PdTeO₃ (P2₁/m, monoclinic), -1% biaxial strain in the (001) plane | GW (G0W0@r2SCAN) | optical absorption threshold at 10 per micron 2.961 eV | reflectivity at 589 nm 19.07 % | refractive index n (λ = 589 nm) 2.550 | Im(ñ) at 589 nm 0.029 | refractive index n (λ = 193 nm) 2.184 | Im(ñ) at 193 nm 1.177
InSbSSe₂ (P3m1, trigonal), +1% uniaxial strain along [11-20] | r2SCAN+D3(BJ) | optical absorption threshold at 10 per micron 1.760 eV | reflectivity at 589 nm 48.13 % | refractive index n (λ = 589 nm) 4.639 | Im(ñ) at 589 nm 1.994 | refractive index n (λ = 193 nm) 1.056 | Im(ñ) at 193 nm 1.642
AuSi₆F₅ (Cmcm, orthorhombic) | HSE06+D3(BJ) | optical absorption threshold at 10 per micron 1.386 eV | reflectivity at 589 nm 39.69 % | refractive index n (λ = 589 nm) 1.918 | Im(ñ) at 589 nm 2.051 | refractive index n (λ = 193 nm) 1.995 | Im(ñ) at 193 nm 0.887
ZnHg₃S₃Te (Pm, monoclinic) | mBJ | optical absorption threshold at 10 per micron 2.509 eV | reflectivity at 589 nm 22.50 % | refractive index n (λ = 589 nm) 2.763 | Im(ñ) at 589 nm 0.317 | refractive index n (λ = 193 nm) 2.459 | Im(ñ) at 193 nm 1.282
In₂Te₃ (I4₁md, tetragonal) | HSE | optical absorption threshold at 10 per micron 2.705 eV | reflectivity at 589 nm 26.66 % | refractive index n (λ = 589 nm) 3.132 | Im(ñ) at 589 nm 0.096 | refractive index n (λ = 193 nm) 1.637 | Im(ñ) at 193 nm 2.121
HfLaSbO₆ (P312, trigonal), -0.5% biaxial strain in the (11-20) plane | HSE | optical absorption threshold at 10 per micron 6.130 eV | reflectivity at 589 nm 9.120 % | refractive index n (λ = 589 nm) 1.865 | Im(ñ) at 589 nm 0.000 | refractive index n (λ = 193 nm) 2.359 | Im(ñ) at 193 nm 0.259
chalcopyrite GaCuSe₂, -0.8% biaxial strain in the (110) plane | r²SCAN | optical absorption threshold at 10 per micron 1.890 eV | reflectivity at 589 nm 34.67 % | refractive index n (λ = 589 nm) 3.594 | Im(ñ) at 589 nm 0.949 | refractive index n (λ = 193 nm) 2.071 | Im(ñ) at 193 nm 2.016; vs measured: unstrained GaCuSe2 (I-42d): refractive index 2.97 (single crystal, at 810 nm, at 1.53 eV)
2H-WTe₂ (P6₃/mmc, hexagonal), at 2 GPa | DD-RSH-CAM | optical absorption threshold at 10 per micron 1.685 eV | reflectivity at 589 nm 42.06 % | refractive index n (λ = 589 nm) 4.410 | Im(ñ) at 589 nm 1.085 | refractive index n (λ = 193 nm) 1.600 | Im(ñ) at 193 nm 2.460
CdPb₄Te₅ (I4/mmm, tetragonal) | TM | optical absorption threshold at 10 per micron 1.308 eV | reflectivity at 589 nm 63.83 % | refractive index n (λ = 589 nm) 5.191 | Im(ñ) at 589 nm 4.369 | refractive index n (λ = 193 nm) 1.319 | Im(ñ) at 193 nm 1.968
LiBSe2 (I-42d), -1.5% uniaxial strain along [001] | DFT-LDA | optical absorption threshold at 10 per micron 3.718 eV | reflectivity at 589 nm 23.30 % | refractive index n (λ = 589 nm) 2.866 | Im(ñ) at 589 nm 0.000 | refractive index n (λ = 193 nm) 2.266 | Im(ñ) at 193 nm 2.352
CdKRbO₂ (I4mm, tetragonal), +1.5% biaxial strain in the (001) plane | GGA-PBEsol | optical absorption threshold at 10 per micron 2.952 eV | reflectivity at 589 nm 13.36 % | refractive index n (λ = 589 nm) 2.152 | Im(ñ) at 589 nm 0.009 | refractive index n (λ = 193 nm) 1.479 | Im(ñ) at 193 nm 0.619
Hg4Se3S (Pm) | HSE12 | optical absorption threshold at 10 per micron 3.369 eV | refractive index n (λ = 589 nm) 2.922 | Im(ñ) at 589 nm 0.000 | refractive index n (λ = 193 nm) 1.676 | Im(ñ) at 193 nm 2.487
cotunnite HfO₂ | DSH | optical absorption threshold at 10 per micron 7.178 eV | reflectivity at 589 nm 13.64 % | refractive index n (λ = 589 nm) 2.171 | Im(ñ) at 589 nm 0.000 | refractive index n (λ = 193 nm) 2.622 | Im(ñ) at 193 nm 0.013; vs measured: HfO2 (phase not stated): refractive index 2.08 (at 480 nm)
InSbSeTe₂ (R3m, rhombohedral), at 2 GPa | HSE06+D3(BJ) | optical absorption threshold at 10 per micron 1.382 eV | reflectivity at 589 nm 51.00 % | refractive index n (λ = 589 nm) 4.032 | Im(ñ) at 589 nm 2.756 | refractive index n (λ = 193 nm) 1.218 | Im(ñ) at 193 nm 1.779
Fe₃TiHfAs₂ (R3m, rhombohedral) | r²SCAN | optical absorption threshold at 10 per micron 1.268 eV | reflectivity at 589 nm 54.74 % | refractive index n (λ = 193 nm) 2.086
HSbTe₂ (C2/m, monoclinic) | SCAN+rVV10 | optical absorption threshold at 10 per micron 1.496 eV | reflectivity at 589 nm 48.93 % | refractive index n (λ = 589 nm) 4.737 | Im(ñ) at 589 nm 2.047 | refractive index n (λ = 193 nm) 1.190 | Im(ñ) at 193 nm 1.332
TiLi₂Ag₂S₄ (I4̄2m, tetragonal) | HSE | optical absorption threshold at 10 per micron 3.360 eV | reflectivity at 589 nm 17.15 % | refractive index n (λ = 589 nm) 2.414 | Im(ñ) at 589 nm 0.000 | refractive index n (λ = 193 nm) 1.430 | Im(ñ) at 193 nm 0.945
In₂Mg₂O₅ (P6₃/mmc, hexagonal) | RS-DDH | optical absorption threshold at 10 per micron 4.690 eV | reflectivity at 589 nm 8.139 % | refractive index n (λ = 589 nm) 1.798 | Im(ñ) at 589 nm 0.000 | refractive index n (λ = 193 nm) 1.901 | Im(ñ) at 193 nm 0.434
FeSr₂AsO₆ (I4/m, tetragonal), spins alternating (110) planes | r²SCAN | optical absorption threshold at 10 per micron 2.393 eV | reflectivity at 589 nm 23.08 % | refractive index n (λ = 589 nm) 2.845 | Im(ñ) at 589 nm 0.107 | refractive index n (λ = 193 nm) 1.705 | Im(ñ) at 193 nm 0.371
Xe (Im3̄m, cubic), at 1 GPa | HSE06+D3 | optical absorption threshold at 10 per micron 8.213 eV | reflectivity at 589 nm 4.876 % | refractive index n (λ = 589 nm) 1.567 | Im(ñ) at 589 nm 0.000 | refractive index n (λ = 193 nm) 1.774 | Im(ñ) at 193 nm 0.000; vs measured: Xe (solid, Fm-3m) at ambient pressure: refractive index 1.49 (40 K)
GaBr₂ (C2/m, monoclinic), at 6 GPa | r2SCAN+rVV10 | optical absorption threshold at 10 per micron 3.486 eV | reflectivity at 589 nm 16.45 % | refractive index n (λ = 589 nm) 2.365 | Im(ñ) at 589 nm 0.000 | refractive index n (λ = 193 nm) 2.161 | Im(ñ) at 193 nm 1.132
ZrSrTeO₆ (P312, trigonal), at 6 GPa | DD-r2SCANH | optical absorption threshold at 10 per micron 7.210 eV | reflectivity at 589 nm 7.728 % | refractive index n (λ = 589 nm) 1.770 | Im(ñ) at 589 nm 0.000 | refractive index n (λ = 193 nm) 2.045 | Im(ñ) at 193 nm 0.006
LiNbO3-type ZnGeO₃ | r²SCAN | optical absorption threshold at 10 per micron 4.173 eV | reflectivity at 589 nm 12.43 % | refractive index n (λ = 589 nm) 2.089 | Im(ñ) at 589 nm 0.000 | refractive index n (λ = 193 nm) 2.267 | Im(ñ) at 193 nm 0.516
ZnBa₃As₂O (P4/mmm, tetragonal), at 2 GPa | mTASK | optical absorption threshold at 10 per micron 2.914 eV | reflectivity at 589 nm 17.57 % | refractive index n (λ = 589 nm) 2.443 | Im(ñ) at 589 nm 0.042 | refractive index n (λ = 193 nm) 1.934 | Im(ñ) at 193 nm 1.095